Computed values

(0001) slab of AlN in the wurtzite structure between the SrO faces of shorted SrMoO₃(001) electrodes, 8 cation planes thick, cubic perovskite SrMoO3 strained to fit the film, single domain, at the interface that the polarization points away from by r2SCAN+rVV10 (remark: not checked against measurements; an electrode reconstructed; an interface reacted) → areal density of N(film)–Mo(electrode) contacts 1.3 per nm², min. contact length (film N to electrode Mo) 1.73 angstrom, ⟨d⟩ of N(film)–Mo(electrode) contacts 1.73 angstrom, areal density of Al(film)–O(electrode) contacts 4.0 per nm², min. contact length (film Al to electrode O) 1.88 angstrom, ⟨d⟩ of Al(film)–O(electrode) contacts 1.88 angstrom
a shorted capacitor of wurtzite Al0.67Sc0.33N (0001) between MoO2-ended SrMoO3(001) electrodes, 8 cation planes thick, ordered alloy with zigzag chains of the rarer cation, cubic perovskite SrMoO3 strained to fit the film, single domain, polarity named as it started, at the interface that the polarization points toward by r2SCAN+rVV10 (remark: not checked against measurements; the film didn't stay uniform, so its phase and any polarization are only the starting ones; an electrode reconstructed; an interface reacted) → areal density of N(film)–Mo(electrode) contacts 6.0 per nm², min. contact length (film N to electrode Mo) 2.27 angstrom, ⟨d⟩ of N(film)–Mo(electrode) contacts 2.37 angstrom, areal density of Al(film)–Mo(electrode) contacts 12.1 per nm², min. contact length (film Al to electrode Mo) 2.48 angstrom, ⟨d⟩ of Al(film)–Mo(electrode) contacts 2.78 angstrom